N-doped amorphous In-Ga-O (one N_O, In:Ga = 3:1), at the oxygen site with four indium nearest neighbours at 2.15, 2.16, 2.17 and 2.21 Å prior to defect formation by HSE06 (remark: a learned potential made the glass; not checked against measurements, and a related check on crystals missed; one site in one model) → energy change on filling the oxygen vacancy from ½N₂ (charge 0 before and -1 after, Fermi level at the conduction band edge, negative if favourable) -0.14 eV, energy change on filling the oxygen vacancy from ½N₂ (charge +2 before and -1 after, Fermi level at the conduction band edge, negative if favourable) -0.10 eV
N-doped amorphous In-Zn-O (one N_O, In:Zn = 1:2), at the oxygen site with four indium nearest neighbours at 2.11, 2.13, 2.26 and 2.32 Å prior to defect formation by HSE06 (remark: a learned potential made the glass; not checked against measurements, and a related check on crystals missed; one site in one model) → energy change on filling the oxygen vacancy from ½N₂ (charge 0 before and -1 after, Fermi level at the conduction band edge, negative if favourable) 0.78 eV, energy change on filling the oxygen vacancy from ½N₂ (charge +2 before and -1 after, Fermi level at the conduction band edge, negative if favourable) 0.42 eV